Calculated properties

K2Hg3IrO6 [C2/m], 193Ir Mössbauer spectrum by r2SCAN => Ir Mössbauer isomer shift with respect to iridium metal -0.11 mm/s
Zr$_{2}$CoIr [Amm2], Mössbauer signal from 193Ir nuclei by r2SCAN => Ir Mössbauer isomer shift with respect to iridium metal 2.28 mm/s
La3Ni3Ir [Cmcm], 193Ir Mössbauer spectrum by r2SCAN => Ir Mössbauer isomer shift with respect to iridium metal 1.70 mm/s
Ti3NbIr [P-1], 193Ir Mössbauer spectrum by r2SCAN => Ir Mössbauer isomer shift with respect to iridium metal 1.92 mm/s